Simulation summary

Crystal	Symmetry	System	Theory	Remark	Result
a 4-atom Sn cluster on bare RuAl(110)	-	lowest heaped or upright form	DFT-PBEsol	-	minimum intra-cluster Sn-Sn bond length 2.91 Å; min. distance to a surface ruthenium atom 2.53 Å; net Bader charge of the cluster 0.49 e; net Hirshfeld spin moment of the cluster 0.0 μB; cluster–support adhesion energy, E<sub>adh</sub> (gas-phase cluster fixed in the adsorbed geometry as reference, positive for binding) 9.07 eV
Si0.5Ge0.5(100)-(2×1), with one Cl on each dimer atom	-	etch step (*Ge)(*Si)GeCl2 + HCl(g) → (*Ge)GeCl3 + *SiH (HCl breaking the Ge-Si back bond; once the site has reacted with 1 HCl), at the Ge that starts bonded to Cl at 2.17, Cl at 2.18, Si at 2.41 and Ge at 2.45 Å, whose 2.41 Å bond breaks, 1.22 nm² cell	HSE06-D3(BJ)//r²SCAN+rVV10 with a CCSD(T) cluster correction	r2SCAN+rVV10 missed its lab check on barriers; a lower path may exist; includes the strain of a crowded layer; one random arrangement of the alloy	E<sub>act</sub> (adsorbed reactants → TS) 2.32 eV; transition state energy E<sub>TS</sub> referenced to the free reactants 2.15 eV; backward barrier 2.41 eV; overall barrier height (largest energy of any state relative to any preceding state) 2.32 eV
Sb2 Te3	-	recoiling Te atom, quintuple-layer tetradymite, 3 bonded Sb, 140 atoms at 0 K with the r2SCAN+rVV10 lattice, PKA direction roughly 3° from [0001], 53° from pointing at a bonded neighbour, its line passing 2.3 Å from the Te atom 3.8 Å ahead, a single 11.9 eV recoil event	HSE06 on r²SCAN geometries	not checked against measurements	stored energy of the relaxed damage 0.97 eV
Mg segregated to the coincidence interface between Ru(0001) and Si-terminated 3C-SiC(111)	-	solute replacing the most compressed Ru atom, one per 0.76 nm², 4:3 surface-cell coincidence, 30° rotation, strain on SiC 1.4% and 1.4%	DFT-r2SCAN	not checked against measurements; an idealized interface, with no sites tried inside the SiC	solute segregation energy, referenced to a substitutional site in bulk Ru (negative values favour segregation) 0.12 eV
AlN	P63mc	cleavage through a sheet of Si on Al sites in the (10-10) plane, wurtzite structure, 1.62 Si per nm² or 1 per 4 primitive cells of the plane, neutral cell, cut between atomic planes 1.79 Å apart, with Al and N outermost on both sides	PBEsol on rescaled r²SCAN geometries	not checked against measurements; may depend on the slab's thickness	segregation energy per Si atom from the bulk to the relaxed fracture surface (negative for an embrittler) -2.17 eV; relative shift of the relaxed separation work from the pure-crystal value -11.9 %; relaxed W<sub>sep</sub> (total for the two surfaces) 4.13 J/m^2
pristine TiN (100) facet	-	surface Ti atom (bonded to 5 N, and to F of the adsorbate; 0.1 Å below the adsorbate-free surface's top heavy atom; one of 2 alike) beside intact adsorbed SiF2, 0.86 nm⁻² coverage	r²SCAN on r²SCAN+rVV10 geometries	-	Bader effective charge of titanium in the ground state 1.87 e; QTAIM charge of Ti in the presence of the core hole, including the hole's charge 1.50 e
outward migration of chlorine at the Co/Si-terminated (110) surface of CoSi<sub>2</sub>	-	Cl coverage 1.2 nm⁻², lowest-energy subsurface site (depth ≤ 2.15 Å) → lowest-energy adsorption site	BEEF-vdW on rescaled rev-vdW-DF2 geometries	not checked against measurements; metastable, as a structure with a displaced host atom lies over 1 eV lower; a lower route may have been missed; the saddle leads to a state with a displaced host atom; not the effective barrier, as the route passes a lower minimum that would trap the atom	saddle-point energy relative to the initial site, ZPE not included -0.01 eV
c-Si	-	(Au<sub>Si</sub>–Ga<sub>Si</sub>) defect complex, charge -1, spin 1/2, about Cs symmetry, nucleus: Si with 4 Si at 2.32 to 2.36 Å, 4.69 Å from the atom with the most spin, mean of 2 alike	r²SCAN on HSE06 geometries	-	integrated spin magnetization in the atom's Voronoi volume 0.018 electrons